DFT results

TiN [Fm-3m], (221) surface, unreconstructed, vicinal to Ti-ended (111), lowest-energy edge termination in PBEsol at midway chemical potentials, whose least coordinated atom is Ti with 3 neighbours, with 0.67 more N atoms per period than the crystal and its terraces would have
functional: PBEsol
remark: not checked against measurements
work function Φ: 4.1 eV
observed: TiN (Fm-3m): work function = 4.7 eV

Ni [No. 225], (5 -1 1) surface plane, off-cut from (100), not reconstructed
functional: LDA on rescaled PBEsol geometries
remark: not checked against measurements
work function Φ: 5.2 eV

Bi (10-11) surface [No. 166], A7 structure, 18.7 Å slab, relaxed in the 1×1 cell, cut between atomic planes 2.01 Å apart
functional: r2SCAN
remark: may depend on the slab's thickness
work function Φ: 4.4 eV
observed: Bi (α-As type, R-3m): work function = 4.3 eV